Calculated properties

Mo4SSe7 [#8] (+2.4% biaxial strain in the (100) plane, other dimensions held) was studied in PBE0@PBE, where its calculated direct band gap equals 2.278 eV.

Within GGA-PBE, YGa2AlO6 [R3] is found to have a calculated direct band gap of 3.510 eV.

Within GGA-PBE, indium niobate [#115] (at 2 GPa) is found to have a calculated direct band gap of 2.322 eV.

Rb2Cs3Br2I3 [#139] (+0.8% uniaxial strain along [001]) was studied in RPBE, where its calculated direct band gap equals 4.099 eV.

Within GLLB-SC, HfAl2BaO6 [#155] (at 4.5 GPa) is found to have a calculated direct band gap of 5.796 eV.

TiHf3O8 [#10] (at 6 GPa) was studied in GW (G0W0@PBE), where its calculated direct band gap equals 4.188 eV.

Within HSE06@PBE, Zn2HgCdS4 [#156] (+2% biaxial strain in the (10-10) plane, other dimensions held) is found to have a calculated direct band gap of 1.628 eV.

Within DFT-LDA, ZnMg3S4 [#12] (-2.4% biaxial strain in the (010) plane) is found to have a calculated direct band gap of 1.732 eV.